crystal & theory & mass density [g/cm3] & ΔE vs. competing phases [meV atom⁻¹] & E_coh [eV per atom] \\
\hline
β-AgAlO2 & GGA-PBE & 5.26 & 78 & 4.92 \\